First-principles data

Task: estimate the N12 result for NaAsS₂ in C2/c.
Answer: shear sound speed (polycrystalline) 2.097 km/s and θ_D^el 247.3 K

Task: estimate the PBEsol result for TiMo in Cmmm.
Answer: shear sound speed (polycrystalline) 2.430 km/s and θ_D^el 328.8 K

Q: What does PBEsol give for ScWN₃ in Pm?
A: The shear sound speed (polycrystalline) is 2.835 km/s and the θ_D^el is 398.9 K.

Task: estimate the PBEsol result for Sc₃C₂ in R3̄c.
Answer: shear sound speed (polycrystalline) 4.301 km/s and θ_D^el 581.0 K

Q: What does PBEsol give for InAsO₄ in C222₁ (remark: doubtful: it relaxed to a cell whose proportions differ from the given one's by over 8%)?
A: The shear sound speed (polycrystalline) is 1.489 km/s and the θ_D^el is 198.1 K.

Q: What does PBEsol give for LiInSeS in I2₁2₁2₁?
A: The shear sound speed (polycrystalline) is 1.927 km/s and the θ_D^el is 222.7 K.

Task: estimate the MACE-MPA-0 (machine-learned potential) result for Nb₈AgPd₃ in C2/m.
Answer: shear sound speed (polycrystalline) 2.456 km/s and θ_D^el 318.3 K

Task: estimate the optB88-vdW result for Ba₂PbF₆ in Immm.
Answer: shear sound speed (polycrystalline) 2.047 km/s and θ_D^el 257.8 K